DFT results

Task: estimate the r2SCAN meta-GGA result for BiAlPAs (No. 160).
Answer: N(E) within ~0.2 eV of E$_{F}$ 0.281 states/eV per atom

Q: What does DFT-LDA give for TaMoAs$_{2}$ (tantalum molybdenum arsenide) (No. 44) (+2% biaxial strain parallel to (100))?
A: The N(E) within ~0.2 eV of E$_{F}$ is 0.384 states/eV per atom, the mean carrier speed at the Fermi energy is 4.493 10⁵ m/s, the E$_{strain}$ is 12.32 meV/atom and the direction-averaged in-plane stress σ$_{ip}$ (positive for tension) is 6.033 GPa.

Task: estimate the r2SCAN meta-GGA result for intermetallic Rh$_{2}$In$_{2}$Sn (No. 164) (-3% biaxial strain parallel to (0001)).
Answer: N(E) within ~0.2 eV of E$_{F}$ 0.373 states/eV per atom and direction-averaged in-plane stress σ$_{ip}$ (positive for tension) -6.733 GPa

Task: estimate the r2SCAN meta-GGA result for intermetallic Co$_{4}$NiAu (No. 123).
Answer: N(E) within ~0.2 eV of E$_{F}$ 0.823 states/eV per atom, spin polarization around the Fermi energy -70.97 %, G$_{Hill}$ 76.55 GPa, polycrystalline Young's modulus (Hill) 202.2 GPa, elastic constant C$_{11}$ 334.6 GPa and elastic constant C$_{12}$ 107.0 GPa

Q: What does r2SCAN meta-GGA give for Pb$_{2}$Ge$_{3}$ (lead germanide) (No. 74) (lattice fixed to that of Sn$_{2}$Ge$_{3}$)?
A: The N(E) within ~0.2 eV of E$_{F}$ is 0.155 states/eV per atom.

Task: estimate the DFT-LDA result for Y4PSb3 (Cmmm) (on the lattice of Sc4PSb3).
Answer: N(E) within ~0.2 eV of E$_{F}$ 0.156 states/eV per atom

Task: estimate the r2SCAN meta-GGA result for B19 WIr (-0.75% biaxial strain parallel to (010)).
Answer: N(E) within ~0.2 eV of E$_{F}$ 0.581 states/eV per atom, mean carrier speed at the Fermi energy 6.095 10⁵ m/s, E$_{strain}$ 4.029 meV/atom and direction-averaged in-plane stress σ$_{ip}$ (positive for tension) -6.016 GPa

Task: estimate the TPSS result for Sc$_{4}$Sb$_{3}$Se (No. 221).
Answer: N(E) within ~0.2 eV of E$_{F}$ 0.302 states/eV per atom